First-principles data

When a (10-2)-oriented Ga9As8N surface (P1) is calculated with r2SCAN meta-GGA, the surface energy per unit area is 0.66 J m-2.

We ran r2SCAN meta-GGA on the (011) surface of TiO(SO4) (C2/c) and found that its surface energy per unit area is 0.63 J m-2.

When a (20-1)-oriented Sc2InS4 surface (C2/m) is calculated with r2SCAN meta-GGA, the surface energy per unit area is 0.34 J m-2.

We ran r²SCAN+rVV10 on the (10-10) surface of Rb4MgCl6 (R-3c) and found that its surface energy per unit area is 0.35 J m-2.

We ran r2SCAN meta-GGA on a (01-12)-oriented CuHf6N4 surface (P-3m1) and found that its surface energy per unit area is 1.92 J m-2.

We ran r2SCAN meta-GGA on a (211)-oriented Sc2Ir2O7 surface (Fd-3m) and found that its surface energy per unit area is 1.73 J m-2.

When a (10-14)-oriented La2InTe surface (R-3m) is calculated with r²SCAN+rVV10, the surface energy per unit area is 0.64 J m-2.

We ran r2SCAN meta-GGA on a (211)-oriented Hf2MoSi2 surface (P4/mbm) and found that its surface energy per unit area is 2.28 J m-2.

When a (20-1)-oriented Ba3Mo2O8 surface (C2/c) is calculated with r2SCAN meta-GGA, the surface energy per unit area is 0.53 J m-2.

We ran r2SCAN meta-GGA on a (10-16)-oriented YHf3N4 surface (P63/mmc) and found that its surface energy per unit area is 2.04 J m-2.

We ran r²SCAN+rVV10 on a (10-11)-oriented Ag4Sn3Se8 surface (R-3m) and found that its surface energy per unit area is 0.44 J m-2.

When a (201)-oriented Fe2Co5Sn surface (Pbam) is calculated with r2SCAN meta-GGA, the surface energy per unit area is 1.82 J m-2.

We ran r²SCAN+rVV10 on the (310) surface of Nd3Au3Bi4 (I-43d) (remark: may be polar) and found that its surface energy per unit area is 1.10 J m-2.

When a (001)-oriented MgCd2Te3 surface (I-4m2) is calculated with r²SCAN+rVV10, the surface energy per unit area is 0.46 J m-2.

When a (100)-oriented Cd2Ge2As3P surface (C2) is calculated with r²SCAN+rVV10, the surface energy per unit area is 0.83 J m-2.

When a (110)-oriented Sc4TiN5 surface (I4/mmm) is calculated with r2SCAN meta-GGA, the surface energy per unit area is 1.32 J m-2.

When a (101)-oriented Ta3B4 surface (Immm) is calculated with r2SCAN meta-GGA, the surface energy per unit area is 2.89 J m-2.

We ran r2SCAN meta-GGA on a (100)-oriented Nb5In surface (C2/m) and found that its surface energy per unit area is 2.21 J m-2.

We ran r2SCAN meta-GGA on the (001) surface of Mn2FeGe3 (Cmmm) and found that its surface energy per unit area is 1.41 J m-2.

When a (301)-oriented CuAu6In2 surface (P42/mnm) is calculated with r2SCAN meta-GGA, the surface energy per unit area is 0.76 J m-2.

When a (001)-oriented Ba4Ga3Si surface (Pmm2) is calculated with r2SCAN meta-GGA, the surface energy per unit area is 0.26 J m-2.

When a (301)-oriented Y2CdGe2 surface (P4/mbm) is calculated with r2SCAN meta-GGA, the surface energy per unit area is 1.18 J m-2.

When a (401)-oriented Fe2Co5 surface (C2/m) is calculated with r2SCAN meta-GGA, the surface energy per unit area is 2.55 J m-2.

We ran r²SCAN+rVV10 on a (001)-oriented Ca2FeRuB2 surface (P-4m2) and found that its surface energy per unit area is 0.65 J m-2.